First-principles data

revTPSS run on pyrochlore In2Mn2O7, neutral Mn self-interstitial (Mn_i), 44-site supercell, all Δμ = 0 relative to the elemental phases (remark: doubtful: it includes the strain energy of another functional's geometry) finished: formation energy = 2.08 eV
PBE run on 3R-CuInO2, (11-20) surface plane, 5.0 Å slab finished: electron affinity = 4.34 eV